Calculated properties

r²SCAN+rVV10 run on N-doped Pca2₁ Hf0.5Zr0.5O2 with N substituting on 6.25% of the anion sublattice and compensating O vacancies on 3.12% of O sites, no applied stress, random alloy modelled by one Hf16Zr16O58N4 SQS, single-domain, axis convention: 1 the longest axis, 3 parallel to P on the fluorite-referenced branch (remark: not checked against measurements; functionals disagree widely) finished: 33 component of the piezoelectric strain tensor d = 0.4 pm/V, d33,f of a substrate-clamped film along the c axis = -0.29 pm/V
r²SCAN+rVV10 run on polar orthorhombic (Pca21) ZrO2 with Mn on 9.38% of the cation sites and compensating vacancies on 4.69% of the O sites, stress-free, one quasi-random Zr29Mn3O61 cell, single domain, axis 1 the long one and 3 along the polarization as counted from fluorite (remark: not checked against measurements; a more distorted form of the stress-free polar phase is lower) finished: 33 component of the piezoelectric strain tensor d = -1.0 pm/V, 31 component of the piezoelectric strain tensor d = 2.0 pm/V, 32 component of the piezoelectric strain tensor d = -3.1 pm/V, 15 component of the piezoelectric strain tensor d = 3.6 pm/V, 24 component of the piezoelectric strain tensor d = 14.4 pm/V, d33,f of a substrate-clamped film along the c axis = -1.55 pm/V
DFT-PBEsol run on wurtzite AlN with Sc on 41.7% of the cation sites, with the dopants confined to every second basal plane, stress-free, Al28Sc20N48 cell, single domain finished: 33 component of the piezoelectric strain tensor d = 24.4 pm/V, 31 component of the piezoelectric strain tensor d = -9.3 pm/V, 15 component of the piezoelectric strain tensor d = -3.8 pm/V, d33,f of a substrate-clamped film along the c axis = 11.43 pm/V
DFT-r2SCAN run on Gd-doped wurtzite Al0.75Sc0.25N with Gd on 16.7% of cation sites, stress-free, Al28Sc12Gd8N48 SQS supercell, one configuration, monodomain (remark: the same calculation in r2SCAN+rVV10 missed its lab check) finished: 33 component of the piezoelectric strain tensor d = 21.2 pm/V, 31 component of the piezoelectric strain tensor d = -8.4 pm/V, 15 component of the piezoelectric strain tensor d = -3.7 pm/V, d33,f of a substrate-clamped film along the c axis = 11.07 pm/V
DFT-HSE06 run on wurtzite AlN co-doped with Mg (8.33% of cation sites) and Ta (4.17% of cation sites), stress-free, Al42Mg4Ta2N48 SQS supercell, one configuration, monodomain (remark: the same calculation in r2SCAN+rVV10 missed its lab check) finished: 33 component of the piezoelectric strain tensor d = 7.3 pm/V, 31 component of the piezoelectric strain tensor d = -2.8 pm/V, 15 component of the piezoelectric strain tensor d = -2.6 pm/V, d33,f of a substrate-clamped film along the c axis = 5.35 pm/V
r²SCAN+rVV10 run on polar orthorhombic Hf0.25Zr0.75O2 (space group 29) with a cation-site Ge fraction of 6.25%, no applied stress, random alloy modelled by one Zr23Hf7Ge2O64 SQS, single-domain, axis convention: 1 the longest axis, 3 parallel to P on the fluorite-referenced branch (remark: not checked against measurements) finished: 33 component of the piezoelectric strain tensor d = -2.5 pm/V, 31 component of the piezoelectric strain tensor d = -5.8 pm/V, 32 component of the piezoelectric strain tensor d = -2.5 pm/V, 15 component of the piezoelectric strain tensor d = -6.2 pm/V, 24 component of the piezoelectric strain tensor d = 12.0 pm/V, d33,f of a substrate-clamped film along the c axis = -4.76 pm/V
DFT-HSE06 run on HfO2:Al (Pca2₁, 12.5% cation-site substitution, 3.12% of O sites vacant for charge balance), no applied stress, random alloy modelled by one Hf28Al4O62 SQS, single-domain, axis convention: 1 the longest axis, 3 parallel to P on the fluorite-referenced branch (remark: not checked against measurements; a more distorted form of the stress-free polar phase is lower; uncertain, as one strain is very soft) finished: 33 component of the piezoelectric strain tensor d = -6.7 pm/V, 31 component of the piezoelectric strain tensor d = -11.4 pm/V, 32 component of the piezoelectric strain tensor d = 2.2 pm/V, 15 component of the piezoelectric strain tensor d = -5.6 pm/V, 24 component of the piezoelectric strain tensor d = 2.4 pm/V
DFT-r2SCAN run on polar Pca2₁ phase of ZrO2 with 12.5 cat.% Ta and N on 6.25% of anion sites, no applied stress, random alloy modelled by one Zr28Ta4O60N4 SQS, single-domain, axis convention: 1 the longest axis, 3 parallel to P on the fluorite-referenced branch (remark: not checked against measurements) finished: 33 component of the piezoelectric strain tensor d = -1.1 pm/V, 31 component of the piezoelectric strain tensor d = -5.5 pm/V, 32 component of the piezoelectric strain tensor d = -2.9 pm/V, 15 component of the piezoelectric strain tensor d = -5.1 pm/V, 24 component of the piezoelectric strain tensor d = 9.6 pm/V, d33,f of a substrate-clamped film along the c axis = -3.45 pm/V
DFT-r2SCAN run on wurtzite Al0.75Sc0.25N with Y on 8.33% of the cation sites, stress-free, one quasi-random Al32Sc12Y4N48 cell, single domain (remark: the same calculation in r2SCAN+rVV10 missed its lab check) finished: 33 component of the piezoelectric strain tensor d = 17.8 pm/V, 31 component of the piezoelectric strain tensor d = -6.7 pm/V, 15 component of the piezoelectric strain tensor d = -3.1 pm/V, d33,f of a substrate-clamped film along the c axis = 10.24 pm/V
DFT-HSE06 run on Pca2_1 HfO2:Ce (6.25% of cation sites) with the dopants placed in successive adjacent cation planes perpendicular to the polar phase's c axis, zero external stress, Hf30Ce2O64 periodic cell, one domain, index 1 for the long axis and 3 for the polar axis, pointing along P relative to fluorite (remark: not checked against measurements) finished: 33 component of the piezoelectric strain tensor d = -1.8 pm/V, 31 component of the piezoelectric strain tensor d = -4.0 pm/V, 32 component of the piezoelectric strain tensor d = -1.6 pm/V, 15 component of the piezoelectric strain tensor d = -3.4 pm/V, 24 component of the piezoelectric strain tensor d = 5.6 pm/V, d33,f of a substrate-clamped film along the c axis = -3.40 pm/V
DFT-r2SCAN run on polar orthorhombic HfO2 (space group 29) with a cation-site Zr fraction of 25%, no applied stress, random alloy modelled by one Hf24Zr8O64 SQS, single-domain, axis convention: 1 the longest axis, 3 parallel to P on the fluorite-referenced branch (remark: not checked against measurements) finished: 33 component of the piezoelectric strain tensor d = -1.7 pm/V, 31 component of the piezoelectric strain tensor d = -3.6 pm/V, 32 component of the piezoelectric strain tensor d = -2.0 pm/V, 15 component of the piezoelectric strain tensor d = -3.2 pm/V, 24 component of the piezoelectric strain tensor d = 6.9 pm/V, d33,f of a substrate-clamped film along the c axis = -3.28 pm/V
DFT-r2SCAN run on polar orthorhombic (Pca21) HfO2 with Sc on 18.8% of the cation sites and compensating vacancies on 4.69% of the O sites, stress-free, one quasi-random Hf26Sc6O61 cell, single domain, axis 1 the long one and 3 along the polarization as counted from fluorite (remark: not checked against measurements; the polar phase is strongly distorted; a more distorted form of the stress-free polar phase is lower; functionals disagree widely) finished: 33 component of the piezoelectric strain tensor d = 1.5 pm/V, d33,f of a substrate-clamped film along the c axis = 0.70 pm/V